{"compound": "NbZnAl₂", "space_group": "I4̄m2, no. 119", "method": "DFT-r2SCAN", "mass density [g/cc]": 5.65, "atomisation energy per atom [eV/atom]": 4.08, "density of states at the Fermi level [per eV per atom]": 0.352}
{"compound": "HoInTe₂", "space_group": "R3̄m, no. 166", "method": "r2SCAN+rVV10", "mass density [g/cc]": 6.76, "energy relative to competing phases [meV/atom]": 21}
{"compound": "Ru8BeGa23", "space_group": "C2/m", "method": "DFT-r2SCAN", "mass density [g/cc]": 7.23, "energy relative to competing phases [meV/atom]": 42, "atomisation energy per atom [eV/atom]": 4.09, "density of states at the Fermi level [per eV per atom]": 0.26}
{"compound": "Cu15Sb4BTe20", "space_group": "P-4", "method": "DFT-r2SCAN", "mass density [g/cc]": 6.16, "energy relative to competing phases [meV/atom]": 38, "atomisation energy per atom [eV/atom]": 3.06, "density of states at the Fermi level [per eV per atom]": 0.41}
{"compound": "BaBiSbO₆", "space_group": "P312, no. 149", "method": "DFT-r2SCAN", "mass density [g/cc]": 6.25, "energy relative to competing phases [meV/atom]": 4, "atomisation energy per atom [eV/atom]": 4.44}
{"compound": "pyrochlore Pb₂Rh₂O₇", "method": "DFT-r2SCAN", "mass density [g/cc]": 9.26, "atomisation energy per atom [eV/atom]": 4.42}
{"compound": "Cs₂La₆Au₃Te₁₂", "space_group": "Cmcm, no. 63", "method": "DFT-r2SCAN", "mass density [g/cc]": 6.04, "energy relative to competing phases [meV/atom]": 59, "atomisation energy per atom [eV/atom]": 4.12, "density of states at the Fermi level [per eV per atom]": 0.41}
{"compound": "W₂Pt₂C", "space_group": "P6₃/mmc, no. 194", "method": "DFT-r2SCAN", "mass density [g/cc]": 18.91, "energy relative to competing phases [meV/atom]": 95, "atomisation energy per atom [eV/atom]": 7.17, "density of states at the Fermi level [per eV per atom]": 0.59}
{"compound": "RuIr₂", "space_group": "P3̄m1, no. 164", "method": "DFT-r2SCAN", "mass density [g/cc]": 19.23, "energy relative to competing phases [meV/atom]": 23, "atomisation energy per atom [eV/atom]": 6.87, "density of states at the Fermi level [per eV per atom]": 0.89}
{"compound": "La₂Ga₂Sb", "space_group": "R3̄m, no. 166", "method": "DFT-r2SCAN", "mass density [g/cc]": 6.33, "energy relative to competing phases [meV/atom]": 50, "atomisation energy per atom [eV/atom]": 4.27, "density of states at the Fermi level [per eV per atom]": 0.44}
{"compound": "Ta₅CN₄", "space_group": "R3̄m, no. 166", "method": "DFT-r2SCAN", "mass density [g/cc]": 14.90, "atomisation energy per atom [eV/atom]": 7.84, "density of states at the Fermi level [per eV per atom]": 0.106}
{"compound": "MnFe₅Al₆", "space_group": "Cmmm, no. 65", "method": "DFT-r2SCAN", "mass density [g/cc]": 5.30, "energy relative to competing phases [meV/atom]": -9, "atomisation energy per atom [eV/atom]": 4.28, "density of states at the Fermi level [per eV per atom]": 0.35}